Simulation summary

* amorphous HfO2 on amorphous In3GaZn2O8, Hf atom (bonded to 7 O at 2.03 to 2.22 Å; 2.1 Å from the defect's centre; 6.1 Å into the amorphous HfO2 from the other interface) at an O vacancy (charge +2; 4.4 Å into the amorphous HfO2 from the interface) in a stack: HSE06 ΔSCF (remark: atoms' shifts narrowly missed their lab check; one small model of the interface; includes a wider rearrangement of the stack; atoms move off their sites; the defect has rebonded away from its first site; the frozen core made Hf's shifts 21% too large in test molecules) Hf 4f XPS peak shift toward higher binding energy from the average position inside the amorphous HfO2 before the defect is introduced 0.26 eV
* monoclinic O2Zr (P21/c), hafnium atom occupying a zirconium lattice site paired with an oxygen self-interstitial, charge -2, atom: Hf with 7 O at 2.04 to 2.33 Å, part of the defect: HSE06 ΔSCF on r2SCAN geometries (remark: such values missed their lab check, which had only other elements; the frozen core may make Hf's shifts 10 to 20% too large) Hf 4f core-level binding energy shift relative to substitutional Hf on the Zr site in charge state 0 -0.36 eV
* HfZrO4 (Pc), La on Hf's site next to Y on Zr's site, polar orthorhombic phase, Hf and Zr in alternate (001) planes, charge 0, atom: Hf with 8 O at 1.99 to 2.64 Å, 3.4 Å from the defect: r2SCAN ΔSCF (remark: such values missed their lab check, which had only other elements; the frozen core may make Hf's shifts 10 to 20% too large) Hf 4f binding energy shift with respect to the pristine bulk -0.01 eV, initial-state Hf 4f binding-energy shift with respect to the pristine crystal -0.02 eV, ΔE_B(Hf 4f) due to final-state effects (vs. the pristine host) 0.01 eV
* HfO2 on InGaZn4O7 (both amorphous), Hf atom (bonded to 6 O at 1.96 to 2.26 Å; 3.0 Å from the defect's centre; 3.0 Å into the amorphous HfO2 from the interface) at an O vacancy with added 2 H (charge +4; 1.8 Å into the amorphous HfO2 from the interface) in a stack: PBEsol ΔSCF on HSE06 geometries (remark: atoms' shifts narrowly missed their lab check; one small model of the interface; includes a wider rearrangement of the stack; the passivant doesn't stay bonded at the defect; the frozen core made Hf's shifts 21% too large in test molecules) defect-induced shift in the Hf 4f binding energy of the same atom 0.84 eV, initial-state term of ΔE_B(Hf 4f) relative to the same atom in the defect-free model 0.82 eV, final-state (screening) contribution to the Hf 4f binding energy shift relative to the same atom in the defect-free structure 0.02 eV
* monoclinic HfO2 (P21/c), N on O's site next to Sn on Hf's site, charge +1, on the O site with 3 Hf at 2.04 to 2.14 Å, atom: Hf with 6 O at 2.04 to 2.26 Å and 1 N at 2.20 Å, 2.2 Å from the defect: r2SCAN ΔSCF (remark: such values missed their lab check, which had only other elements; the frozen core may make Hf's shifts 10 to 20% too large) Hf 4f binding energy shift with respect to the pristine bulk 0.09 eV, initial-state Hf 4f binding-energy shift with respect to the pristine crystal 0.19 eV, ΔE_B(Hf 4f) due to final-state effects (vs. the pristine host) -0.10 eV
* HfO4Si (I41/amd), hafnium monovacancy paired with hydrogen at an interstitial site, charge -1, atom: Hf with 7 O at 1.97 to 2.22 Å, 3.6 Å from the defect: r2SCAN ΔSCF (remark: such values missed their lab check, which had only other elements; the frozen core may make Hf's shifts 10 to 20% too large) Hf 4f binding energy shift with respect to the pristine bulk -0.49 eV, initial-state Hf 4f binding-energy shift with respect to the pristine crystal -0.55 eV, ΔE_B(Hf 4f) due to final-state effects (vs. the pristine host) 0.06 eV
* Hf0.5Zr0.5O2 (orthorhombic, (100) orientation) on SiO2 (amorphous), Hf atom (bonded to 6 O at 1.96 to 2.81 Å and 1 H at 1.99 Å; bonded to the added H; 1.2 Å into the orthorhombic Hf0.5Zr0.5O2 from the interface) at an O vacancy with added 2 H (charge +2; 0.7 Å into the amorphous SiO2 from the interface) in a stack: r2SCAN ΔSCF on HSE06 geometries (remark: atoms' shifts narrowly missed their lab check; one small model of the interface; the alloy is an ordered stand-in; includes a wider rearrangement of the stack; the frozen core made Hf's shifts 21% too large in test molecules) ΔE_B(Hf 4f) relative to the mean defect-free o-Hf0.5Zr0.5O2 line 0.14 eV
* HfO2-on-SiO2 dielectric stack on the (001) surface of silicon, Hf atom (bonded to 6 O at 1.95 to 2.34 Å; 2.5 Å from the defect's centre; 0.6 Å into the amorphous HfO2 from the SiO2/HfO2 interface nearest the channel's upper face) at an O vacancy (charge +2; 1.6 Å into the amorphous HfO2 from the SiO2/HfO2 interface nearest the channel's upper face) in a stack: HSE06 ΔSCF (remark: atoms' shifts narrowly missed their lab check; one small model of the interface; includes a wider rearrangement of the stack; atoms move off their sites; the defect has rebonded away from its first site; without the defect, a final state kept from drawing electrons into an empty level; a final state kept from drawing electrons into an empty level; the frozen core made Hf's shifts 21% too large in test molecules) defect-induced shift in the Hf 4f binding energy of the same atom -0.20 eV
* Hf0.5Zr0.5O2-on-SiO2 dielectric stack on the (001) surface of silicon, Hf atom (bonded to 1 H at 1.82 Å and 5 O at 1.95 to 2.69 Å; bonded to the added H; 2.6 Å into the amorphous Hf0.5Zr0.5O2 from the SiO2/Hf0.5Zr0.5O2 interface nearest the channel's lower face) at interstitial H (charge -1; 1.6 Å into the amorphous Hf0.5Zr0.5O2 from the SiO2/Hf0.5Zr0.5O2 interface nearest the channel's lower face) in a stack: HSE06 ΔSCF (remark: atoms' shifts narrowly missed their lab check; one small model of the interface; includes a wider rearrangement of the stack; without the defect, a final state kept from drawing electrons into an empty level; a final state kept from drawing electrons into an empty level; the frozen core made Hf's shifts 21% too large in test molecules) defect-induced shift in the Hf 4f binding energy of the same atom -0.70 eV
* HfO2 on InGaZnO4 (both amorphous), Hf atom (bonded to 5 O at 1.94 to 2.12 Å; 2.4 Å from the defect's centre; 1.2 Å into the amorphous HfO2 from the interface) at an O vacancy (charge +2; 1.8 Å into the amorphous HfO2 from the interface) in a stack: HSE06 ΔSCF (remark: atoms' shifts narrowly missed their lab check; one small model of the interface; the frozen core made Hf's shifts 21% too large in test molecules) defect-induced shift in the Hf 4f binding energy of the same atom 0.61 eV